First-principles data

formula; system; method; remark; log10 of the rate of crossing the barrier in s⁻¹ (from the gas at 1 Torr, per free site, 25 °C); log10 of the rate of crossing the barrier in s⁻¹ (from the gas at 1 Torr, per free site, 250 °C); log10 of the rate of crossing the barrier in s⁻¹ (from the gas at 1 Torr, per free site, 600 °C); log10 of the rate constant of crossing the barrier in s⁻¹ (from the adsorbed state, 25 °C); log10 of the rate constant of crossing the barrier in s⁻¹ (from the adsorbed state, 250 °C); log10 of the rate constant of crossing the barrier in s⁻¹ (from the adsorbed state, 600 °C)
hydrogen-passivated Si(100)-2×1 surface with one hydrogen atom on each dimer atom; "etch step (*O)(*Si)(*SiH)SiH + HCl(g) → (*Si)(*SiH)SiHCl + *OH (HCl breaking the Si-O back bond; O inserted in one of its back bonds), periodic slab with a lateral area of 1.18 nm²"; transition-state theory on HSE06-D3(BJ)//r2SCAN+rVV10 with a CCSD(T) cluster correction; r2SCAN+rVV10 missed its lab check on barriers; -14.3; -7.1; -3.2; -9.2; -0.2; 4.6